DFT results

According to r2SCAN, CuTi2ZrO [I4/mcm, No. 140] has a density of electronic states g(E) within roughly 0.2 eV on either side of the Fermi level of 0.845 states/eV per atom. According to PET-OMAD-S (machine-learned potential), LiICl2 [P63/mmc, No. 194] has an enthalpy of formation of -1.03 eV per atom. According to PBEsol, Hf3TiO8 [P-43m] has a GH of 56.80 GPa, a Young's modulus E in the Hill approximation of 158.0 GPa, an elastic stiffness c11 of 418.9 GPa, an elastic stiffness c12 of 152.0 GPa and an elastic stiffness c44 of 29.32 GPa. According to optB86b-vdW, Hf2SnS2Se4 [P3m1] (-1.5% biaxial strain in the (0001) plane) has an atomic volume of 23.8 Å3/atom. According to PET-OMat-S (machine-learned potential), HgMgLiSb [F-43m, No. 216] has an atomic volume of 22.2 Å3/atom. At the BLYP level, MgCdTeS [Pm] shows an atomic volume of 32.5 Å3/atom. At the SCAN+rVV10 level, Au2SiSe3 [Cmc21, No. 36] shows a me* of 0.32 m0. According to vdW-DF, HfSe [P-6m2, No. 187] (with the lattice vectors of TiSe) has a calculated band gap Eg of 0.00 eV.